crystal	space group	system	functional	d_min(Cl-Mo) [angstrom]	Cl off-site displacement [angstrom]
Mo	#229	Si-Cl complex formed by replacing two Mo atoms with one Si and one Cl, separated by 3.01 Å, their lattice sites by 3.15 Å, 4 host atoms adjacent to both, 108-site supercell	DFT (r2SCAN)	2.54	0.33